Computed values

Calculations on the band of the O-H stretch of weakly hydrogen-bonded OH bonded to two Al (one mode per cell) at the reacting site after the step O-H* + MoOCl4 → O-MoOCl3* + HCl on hydroxylated α-Al2O3(0001), with 15.3 bridging OH per nm² (1.4 nm² cell) with r2SCAN+rVV10 (remark: the product may have lower forms) yield a mean bond distance of the stretching bonds of 0.966 Å, a Cartesian spring constant between the bonded atoms along the internuclear axis of 46.9 eV/Å² and a length of the H···Cl hydrogen bond of 2.36 Å.

With harmonic transition-state theory on r2SCAN+rVV10//rev-vdW-DF2, we obtain for the reaction SiH2I2* → SiH2I* + I* on Ni-terminated δ-Ni2Si(100) (axes b < a < c) precovered with 5.7 I per nm² (1.05 nm² surface supercell) (remark: the same calculation in rev-vdW-DF2 missed its lab check on clean surfaces' barriers; a lower path, on which other bonds change too, may exist) a log10 of the reactive sticking coefficient at 300 °C, neglecting site blocking by the layer of -0.9.

Calculations on an O atom (bonded to C; one of 3 alike) of intact adsorbed Cr(CO)6 on adsorbate-free Mo(110) (at a coverage of 0.89/nm²) with PBEsol ΔSCF on r2SCAN+rVV10 geometries (remark: not checked against measurements; a charge-transfer final state, so the main line may lie higher) yield a ΔBE(O 1s) vs. O bonded to C in Cr(CO)<sub>6</sub>(g) (adsorbate-free surface work function Φ added) of -2.39 eV.

Calculations on the reaction PH* → H* + P* on Al-terminated NiAl(100) with rev-vdW-DF2 yield a d(P–H) at the transition state for the bond being cleaved of 1.60 Å, a ν‡ (magnitude of the imaginary frequency, fixed slab) of 57 1/cm, a net charge on the adsorbate at the saddle point (Bader partitioning) of -1.53 e and a ZPE(TS) − ZPE(reactant state) of -0.07 eV.

Calculations on the Bi<sub>Si</sub>–Bi<sub>Si</sub> center in c-silicon (μ<sub>tot</sub>(q = +1) = 1 μB, μ<sub>tot</sub>(q = 0) = 0 μB) with DD-r2SCAN (remark: one charge is never the lowest (negative U); it has rearranged away from the named sites; the pair isn't bound at some charges; one vibration describes it poorly; such values missed their lab check) yield a Huang–Rhys factor S for relaxation in charge state +1 from the geometry of charge state 0 of 53, a ħω_eff, charge state q = +1, along the +1/0 configuration coordinate of 7 meV, a ħω_eff, charge state q = 0, along the +1/0 configuration coordinate of 8 meV and a spectral width of the emission at T = 0 K (h⁺ capture, initial q = 0) of 0.09 eV.

Calculations on a Ga atom (bonded to 5 O at 1.87 to 2.00 Å) in amorphous Ga-Zn mixed oxide with a molar Ga-to-Zn ratio of 2:1 (no defects, quench #5) with r2SCAN with semicore states (remark: such values missed their lab check; a learned potential made the glass) yield a C_Q(⁷¹Ga) of 19.6 MHz.

Calculations on an ordered monolayer of the silanetriol C12H28O3Si (O-H* + R-Si(OH)3 → O-Si(OH)2R* + H2O, R = dodecyl) on hydroxylated monoclinic ZrO2(-111), with 4.5 bridging OH per nm² (4.51 molecules per nm², 2 per cell) with optB88-vdW on rev-vdW-DF2 geometries (remark: this kind of calculation missed its lab check; such changes were mostly too negative; the silanes aren't cross-linked; includes a rearrangement of the surface) yield a Φ<sub>coated</sub> − Φ<sub>uncoated</sub> (step in E<sub>vac</sub> at zero band bending) of 0.75 eV.

Calculations on the reaction of HF with Si(GeH<sub>3</sub>)(OH)<sub>2</sub>–GeH<sub>3</sub> (model compound for SiGe) that cleaves the Si–Ge linkage in aqueous solution (associative pathway, 6 additional explicit waters, etchant concentration 1 mol/L) with LC-ωPBE-D3(BJ)/SMD//B3LYP-D4 (remark: this method missed its lab check; ωB97M-V's barriers for Ge and SiGe are far above those from measured etch rates) yield an effective activation Gibbs energy at 25 °C (maximum rise above the lowest preceding minimum, reactants included) of 67.4 kJ/mol and a lg(k/s⁻¹) per bond from Eyring theory at 25 °C and c(etchant) = 1 mol/L of 1.0.

With a collision-limit estimate on PBE0-D3(BJ), we obtain for the gas-phase reaction [GaH2(NMe2)]2 → 2 GaH2(NMe2) (remark: not checked against measurements) an upper bound on log10(k∞/s⁻¹) at 200 °C of -0.5.

Calculations on N diffusion along the coincidence interface of Mo(110) with bcc Ta(110) (9:8 coincidence cell, rotation angle 19.5°, Ta strained by 1.1% and 1.1%) with RPBE (remark: the same calculation in r2SCAN missed its lab check; an idealized interface; metastable, as the host can rebuild around the defect; the defect probably lies lower away from the interface; an atom of the conductor has entered the other material) yield a migration activation energy E<sub>m</sub> of the N interstitial along [-111] of 1.33 eV and a migration activation energy E<sub>m</sub> of the N interstitial along [1-12] of 1.36 eV.

With LAK on r2SCAN geometries, we obtain for an O atom (bonded to 3 In and 1 Ga; 3.08 Å from the defect) at an O vacancy (charge 0; the missing O was bonded to 3 In; nearest metals In at 1.7 Å, In at 2.1 Å, In at 2.5 Å, In at 3.1 Å and In at 3.1 Å) in amorphous In-Ga-Zn-O (In:Ga:Zn = 4:1:1) (remark: such values missed their lab check; a learned potential made the glass; it may ionize in a larger cell) a ¹⁷O quadrupolar coupling constant C_Q of -1.85 MHz.

With r2SCAN+rVV10, we obtain for CH_Se in free-standing monolayer 1T-ZrSe<sub>2</sub> (remark: depends on the cell's size; a lower bound, as the guest's own compounds aren't counted; not checked against measurements) an E<sub>f</sub> (q = 0), Zr-rich, μ_C from graphite and μ_H from H<sub>2</sub> gas of 0.79 eV and an E<sub>f</sub> (q = 0), Se-rich, μ_C from graphite and μ_H from H<sub>2</sub> gas of 3.04 eV.

With PBEsol ΔSCF on r2SCAN geometries, we obtain for the Cl<sub>Te</sub>–P<sub>Te</sub> center in zinc-blende cadmium telluride (#216) (charge 0, atom: Cl with 3 Cd at 2.77 to 2.81 Å, part of the defect) (remark: such values missed their lab check, which had only other elements) a ΔE<sub>B</sub>(Cl 2p) relative to Cl_Te (q = +1) of -0.24 eV.

Calculations on BAs (F-43m) at 3.12% Zn occupancy of the B site (1.1×10²¹ Zn atoms per cm³) (neutral dopants in a periodic supercell, undoped r2SCAN lattice parameters, without SOC) with DFT-r2SCAN (remark: not checked against measurements) yield an E<sub>F</sub> depth below E<sub>V</sub> (undoped host in the RBA, same hole density p) of 0.391 eV and a g(E<sub>F</sub>) of the undoped host in the rigid-band model at equal hole concentration of 4.7e+21 per eV per cm³.

With r2SCAN on r2SCAN+rVV10 geometries, we obtain for a C atom (in C9H24HfN3; bonded to 3 H and N; one of 3 alike) of the adsorbed product of the step O-H* + Hf(NEtMe)4 → O-Hf(NEtMe)3* + HNEtMe on hydroxylated hexagonal La<sub>2</sub>O<sub>3</sub>(0001) (10.0 OH/nm²) (at a coverage of 0.83/nm²) (remark: one of several forms of this termination; the surface is metastable, as it has a lower form; the product may have lower forms) a ground-state Bader charge of C of 0.34 e and a max–min spread in initial-state C 1s chemical shifts among like atoms of 0.21 eV.

With r2SCAN+rVV10 on rev-vdW-DF2 geometries, we obtain for an ordered monolayer of the thiol C6H5F9S (R-SH → RS* + ½ H2, R = 1H,1H,2H,2H-perfluorohexyl) on clean TiN(100) surface (grafting density 3.74 molecules/nm², 2 per simulation cell) (remark: this kind of calculation missed its lab check; such changes were mostly too negative) a work function shift relative to the uncoated surface of 2.71 eV.

With HSE06 on r2SCAN+rVV10 geometries, we obtain for Gd-doped tetragonal (P42/nmc) HfO<sub>2</sub> with Gd on 6.25% of cation sites and compensating vacancies on 1.56% of O sites (epitaxially strained to the (111) plane of the polar phase at +2% biaxial strain, in its own lowest-energy orientation, single Hf<sub>30</sub>Gd<sub>2</sub>O<sub>63</sub> SQS) (remark: not checked against measurements; the tetragonal cell is distorted, and is tetragonal only on average; 4f levels left out) an E<sub>HOMO</sub> − E<sub>HOMO</sub>(polar Pca2_1 film), anion-aligned of -0.02 eV and a CBO with respect to the polar Pca21 film, aligned at the anions of 0.94 eV.

With r2SCAN+rVV10//rev-vdW-DF2, we obtain for SiF(CH<sub>3</sub>)<sub>3</sub>* dissociation into SiF(CH<sub>3</sub>)<sub>2</sub>* and CH<sub>3</sub>* on Pt(111) (remark: not checked against measurements) a reaction energy with each species adsorbed separately of -1.22 eV.

Calculations on the reaction N-H* + YCp3 → N-Y(C5H5)2* + CpH (first ligand exchange) on β-Si<sub>3</sub>N<sub>4</sub>(0001) with respective NH<sub>2</sub> and NH surface densities of 6.0 and 6.0 nm⁻² (1.50 nm² surface cell) with RPBE//r2SCAN+rVV10 (remark: r2SCAN+rVV10 missed its lab check on barriers) yield a forward barrier from the adsorbed state of 1.76 eV, a transition-state energy relative to the separated reactants of 2.60 eV, a reverse barrier from the adsorbed products of 1.00 eV and a maximum rise in energy from any state to a later one on the full reaction and desorption profile of 2.60 eV.

With binary-encounter-Bethe (BEB) theory on G0W0 levels//ωB97X-D3(BJ), we obtain for gaseous In(OSiH3) (name: (siloxo)indium) (remark: not checked against measurements) an electron energy at the ionization cross section maximum of 73 eV.

Calculations on aqueous-phase Si–O bond cleavage by H2O in a Si(CH<sub>3</sub>)(OH)<sub>2</sub>-OH cluster model of low-k organosilicate glass (3 additional explicit water molecules, pure water, associative pathway, not the lowest one found) with r2SCAN-D4/SMD//B3LYP-D4 (remark: this method missed its lab check) yield an effective activation Gibbs energy at 25 °C (maximum rise above the lowest preceding minimum, reactants included) of 102.0 kJ/mol.

Calculations on an O atom (bonded to 2 Hf at 1.91 to 1.95 Å with an angle of 141°; 5.1 Å from the defect's centre; 1.0 Å into the monoclinic HfO2 from the interface) at interstitial H (charge -1; 4.2 Å into the monoclinic HfO2 from the interface) in a stack of monoclinic HfO2(001) on amorphous SiO2 with r2SCAN ΔSCF on HSE06 geometries (remark: atoms' shifts narrowly missed their lab check; one small model of the interface) yield a shift in the oxygen 1s binding energy from its average in the interior of the monoclinic HfO<sub>2</sub> in the structure without the defect of -0.69 eV.

Calculations on the reaction CH3CH2OH* → CH3CHOH* + H* on Ru(0001) precovered with 1.9 (MeCp) per nm² (1.59 nm² cell) with harmonic transition-state theory on RPBE//rev-vdW-DF2 (remark: the reactant is unbound in this method, so this means little) yield a log10 of the forward rate coefficient in s⁻¹ at 200 °C of 4.2, a log10 of the forward rate coefficient in s⁻¹ at 300 °C of 5.7 and a log10 of the forward rate coefficient in s⁻¹ at 400 °C of 6.8.

Calculations on Sn at the coincidence-site interface formed by Ru(0001) and low (α) quartz SiO<sub>2</sub>(0001) with O termination (area per solute 0.82 nm², supercell with 13:4 surface cells, rotation angle 13.9°, in-plane strains in SiO<sub>2</sub> of -0.9% and -0.9%) with RPBE (remark: the same calculation in r2SCAN missed its lab check; an idealized interface, with no sites tried inside the SiO2; the fracture surfaces are metastable; the bare oxygen-rich face may have a lower form) yield a Δ(2γ_int) per solute atom in the Rice-Wang model, solute on the Ru fracture surface (negative = embrittling) of -1.00 eV.